DFT results

Task: estimate the MACE-MPA-0 (machine-learned potential) result for Cs₂ZrCl₄Br₂ (C2/m, No. 12) (remark: without LO-TO splitting).
Answer: highest phonon wavenumber at q = 0 (without LO–TO splitting) 288 cm-1

Q: What does HSE06 hybrid DFT give for lithium at the magnesium position (next to 5 S and 1 Se) in Mg₄Pb₄S₇Se (C2/m, No. 12) (1 in 8)?
A: The computed largest energy gap near the Fermi level is 1.040 eV and the computed energy gap between occupied and unoccupied states is 0.000 eV.

Task: estimate the r2SCAN meta-GGA result for the (11-20) surface plane of TaCrB₄ (P6/mmm, No. 191) (7.6 Å film).
Answer: computed band gap E_g 0.00 eV

Q: What does EAM (force field) give for PdPt₂Ni₅ (Cmmm, No. 65)?
A: The V/N is 12.1 Å³ per atom.

Task: estimate the r2SCAN meta-GGA result for a neutral silver-site vacancy in Ag₂Cu₃ (P4₂/m, No. 84) (30-atom cell).
Answer: average outward displacement of the defect's nearest neighbors -0.068 Å and greatest distance moved by any host atom 0.123 Å

Q: What does r2SCAN meta-GGA give for the (0001) surface plane of Ir₂In₃ (P-3m1, No. 164) (11.0 Å film)?
A: The work function φ is 4.49 eV.

Q: What does AM05 give for the (11-20) surface plane of In₂Ga₂STe₃ (R3m, No. 160) (8.3 Å film)?
A: The mean density of states in a window of roughly ±0.2 eV centred on E_F is 0.290 states/eV per atom.

Q: What does rMS-RPBEl give for a neutral tellurium antisite on the palladium site (site 1 of 5) in CrPd₁₄Te (P4/mmm, No. 123) (32-atom cell) (remark: doubtful)?
A: The total spin moment m_s of the cell is 5.941 μ_B.

Q: What does r2SCAN+D3(BJ)-ATM+SOC give for cadmium at the zinc position in orthorhombic perovskite ZnGeO₃ (1 in 8) (remark: doubtful: the cell isn't fully relaxed)?
A: The substitutional energy is 0.89 eV.

Q: What does DFT (PBEsol) give for Ti3InS6 (R-3)?
A: The bulk modulus B_0 is 26 GPa.

Task: estimate the HSE06 hybrid DFT result for chlorine at the selenium position in Y₄CuSeS₂ (P2/m, No. 10) (1 in 4).
Answer: substitutional energy 1.05 eV

Q: What does DFT (PBEsol) give for the (010) surface plane of TaNbP₂ (Pc, No. 7) (14.1 Å film)?
A: The work function φ is 4.08 eV.